Calculated properties

Q: What does HSE06 + SOC give for holes in La2ScInO6 (P21/c)?
A: The maximum power factor per unit relaxation time (PF/τ) for Seebeck magnitudes ≥ 100 μV/K at 300 K is 8.5 ×10¹⁰ W/(m K² s).

Task: estimate the r2SCAN + SOC result for electron transport in Sb4S3 (R-3m, no. 166) (remark: The undoped crystal's own electrons and holes change the coefficient by 10 μV/K or more up to 10²⁰ per cm³ at 300 K, up to 10²⁰ at 600 K and up to 10²¹ at 900 K, and the second set's often at heavier doping and lower temperature too. Those values, of which some even have their sign reversed, hang on the overlap, and on giving electrons and holes the same relaxation time. r2SCAN can close a real gap. HSE06 gives these bands no gap).
Answer: maximum PF/τ at 300 K 14 ×10¹⁰ W/(m K² s), maximum PF/τ at 600 K 26 ×10¹⁰ W/(m K² s) and maximum PF/τ at 900 K 28 ×10¹⁰ W/(m K² s)

Q: What does HSE06 + SOC give for hole-type charge carriers in lithium lanthanum copper oxide LiLa4CuO8 (Cmmm, no. 65)?
A: The maximum PF/τ at 300 K is 14 ×10¹⁰ W/(m K² s), the maximum PF/τ at 600 K is 23 ×10¹⁰ W/(m K² s) and the maximum PF/τ at 900 K is 28 ×10¹⁰ W/(m K² s).

Task: estimate the HSE06 + SOC result for hole-type charge carriers in Li-Zn-Sn compound Li3Zn2Sn4 (P63/mmc, no. 194).
Answer: maximum PF/τ at 600 K 7.0 ×10¹⁰ W/(m K² s) and maximum PF/τ at 900 K 14 ×10¹⁰ W/(m K² s)

Q: What does HSE06 + SOC give for hole-type charge carriers in calcium nickel oxide CaNiO3 (P63mc, no. 186)?
A: The maximum power factor per unit relaxation time (PF/τ) for Seebeck magnitudes ≥ 100 μV/K at 300 K is 5.5 ×10¹⁰ W/(m K² s).

Task: estimate the r2SCAN + SOC result for electron transport in Sn2O(CN2) (Pccn, no. 56).
Answer: maximum power factor per unit relaxation time (PF/τ) for Seebeck magnitudes ≥ 100 μV/K at 600 K 21 ×10¹⁰ W/(m K² s)

Q: What does r2SCAN + SOC give for hole-type charge carriers in Sr5Ge2N6 (C2/c, no. 15)?
A: The maximum PF/τ at 300 K is 7.5 ×10¹⁰ W/(m K² s), the maximum PF/τ at 600 K is 13 ×10¹⁰ W/(m K² s) and the maximum PF/τ at 900 K is 15 ×10¹⁰ W/(m K² s).

Q: What does HSE06 + SOC give for electrons in Ca2MgBi2 (Cmc21)?
A: The maximum power factor per unit relaxation time (PF/τ) for Seebeck magnitudes ≥ 100 μV/K at 600 K is 11 ×10¹⁰ W/(m K² s).

Task: estimate the r2SCAN + SOC result for hole-type charge carriers in lanthanum titanium oxide La2Ti4O11 (C2/c, no. 15).
Answer: maximum PF/τ at 300 K 12 ×10¹⁰ W/(m K² s), maximum PF/τ at 600 K 15 ×10¹⁰ W/(m K² s) and maximum PF/τ at 900 K 16 ×10¹⁰ W/(m K² s)

Task: estimate the HSE06 + SOC result for hole-type charge carriers in strontium magnesium antimonide SrMg5Sb4 (P-3m1, no. 164).
Answer: maximum power factor per unit relaxation time (PF/τ) for Seebeck magnitudes ≥ 100 μV/K at 300 K 2.7 ×10¹⁰ W/(m K² s)

Q: What does r2SCAN + SOC give for hole-type charge carriers in Ba2Ca2P2O (I4/mmm, no. 139) (remark: The undoped crystal's own electrons and holes change the coefficient by 10 μV/K or more up to 10¹⁸ per cm³ at 900 K, and the second set's often at heavier doping and lower temperature too. Those values hang on the gap, and on giving electrons and holes the same relaxation time. r2SCAN usually makes a gap too narrow. HSE06 gives these bands a gap of 1.09 eV)?
A: The maximum PF/τ at 600 K is 17 ×10¹⁰ W/(m K² s).

Task: estimate the r2SCAN + SOC result for hole-type charge carriers in hexagonal ZnIn2S4 (P-3m1, no. 164) (remark: The undoped crystal's own electrons and holes change the coefficient by 10 μV/K or more up to 10¹⁹ per cm³ at 600 K and up to 10²⁰ at 900 K, and the second set's often at heavier doping and lower temperature too. Those values, of which some even have their sign reversed, hang on the gap, and on giving electrons and holes the same relaxation time. r2SCAN usually makes a gap too narrow. HSE06 gives these bands a gap of 1.00 eV).
Answer: maximum PF/τ at 300 K 8.9 ×10¹⁰ W/(m K² s), maximum PF/τ at 600 K 15 ×10¹⁰ W/(m K² s) and maximum PF/τ at 900 K 22 ×10¹⁰ W/(m K² s)

Task: estimate the HSE06 + SOC result for electron transport in barium bismuth oxide Ba4Bi2O (I4/mmm, no. 139).
Answer: maximum PF/τ at 900 K 19 ×10¹⁰ W/(m K² s)

Task: estimate the r2SCAN + SOC result for electron transport in rubidium lithium molybdenum oxide RbLiMoO4 (Cc, no. 9) (remark: The electrons are so heavy that they may hop rather than move in bands, which the calculation assumes).
Answer: maximum PF/τ at 300 K 8.8 ×10¹⁰ W/(m K² s), maximum PF/τ at 600 K 7.9 ×10¹⁰ W/(m K² s) and maximum PF/τ at 900 K 6.7 ×10¹⁰ W/(m K² s)

Q: What does r2SCAN + SOC give for electron transport in Sb2Se2S (R-3m, no. 166) (remark: The undoped crystal's own electrons and holes change the coefficient by 10 μV/K or more up to 10¹⁸ per cm³ at 300 K, up to 10¹⁹ at 600 K and up to 10¹⁹ at 900 K, and the second set's often at heavier doping and lower temperature too. Those values, of which some even have their sign reversed, hang on the gap, and on giving electrons and holes the same relaxation time. r2SCAN usually makes a gap too narrow. HSE06 gives these bands a gap of 0.18 eV)?
A: The maximum power factor per unit relaxation time (PF/τ) for Seebeck magnitudes ≥ 100 μV/K at 600 K is 7.7 ×10¹⁰ W/(m K² s).

Task: estimate the HSE06 + SOC result for electron transport in bismuth indium sulfide Bi4In2S9 (P-3c1, no. 165).
Answer: maximum PF/τ at 300 K 5.0 ×10¹⁰ W/(m K² s), maximum PF/τ at 600 K 11 ×10¹⁰ W/(m K² s) and maximum PF/τ at 900 K 15 ×10¹⁰ W/(m K² s)

Task: estimate the HSE06 + SOC result for electron transport in copper beryllium gallium sulfide CuBe2GaS4 (I-42m, no. 121).
Answer: maximum PF/τ at 300 K 12 ×10¹⁰ W/(m K² s), maximum PF/τ at 600 K 35 ×10¹⁰ W/(m K² s) and maximum PF/τ at 900 K 64 ×10¹⁰ W/(m K² s)

Task: estimate the HSE06 + SOC result for hole-type charge carriers in calcium bismuth selenide CaBi2Se4 (R-3m, no. 166).
Answer: maximum PF/τ at 600 K 6.8 ×10¹⁰ W/(m K² s) and maximum PF/τ at 900 K 13 ×10¹⁰ W/(m K² s)

Q: What does r2SCAN + SOC give for holes in Ba2BN2F (Pnma)?
A: The maximum PF/τ at 900 K is 27 ×10¹⁰ W/(m K² s).

Task: estimate the HSE06 + SOC result for holes in Ca4NiO6 (R-3c) (remark: The holes are so heavy that they may hop rather than move in bands, which the calculation assumes).
Answer: maximum PF/τ at 300 K 14 ×10¹⁰ W/(m K² s), maximum PF/τ at 600 K 18 ×10¹⁰ W/(m K² s) and maximum PF/τ at 900 K 18 ×10¹⁰ W/(m K² s)

Task: estimate the HSE06 + SOC result for holes in Sr3Al4O9 (P-1) (remark: The holes are so heavy that they may hop rather than move in bands, which the calculation assumes).
Answer: maximum PF/τ at 300 K 6.4 ×10¹⁰ W/(m K² s), maximum PF/τ at 600 K 8.3 ×10¹⁰ W/(m K² s) and maximum PF/τ at 900 K 8.6 ×10¹⁰ W/(m K² s)

Task: estimate the HSE06 + SOC result for hole-type charge carriers in AlOCl (Pmmn, no. 59).
Answer: maximum PF/τ at 300 K 22 ×10¹⁰ W/(m K² s), maximum PF/τ at 600 K 63 ×10¹⁰ W/(m K² s) and maximum PF/τ at 900 K 90 ×10¹⁰ W/(m K² s)

Task: estimate the HSE06 + SOC result for electron transport in strontium tin telluride SrSn3Te4 (P4/mmm, no. 123).
Answer: maximum PF/τ at 600 K 65 ×10¹⁰ W/(m K² s) and maximum PF/τ at 900 K 140 ×10¹⁰ W/(m K² s)

Q: What does HSE06 + SOC give for hole-type charge carriers in tungsten molybdenum sulfide WMo2S6 (P3m1, no. 156)?
A: The maximum PF/τ at 300 K is 3.8 ×10¹⁰ W/(m K² s), the maximum PF/τ at 600 K is 11 ×10¹⁰ W/(m K² s) and the maximum PF/τ at 900 K is 21 ×10¹⁰ W/(m K² s).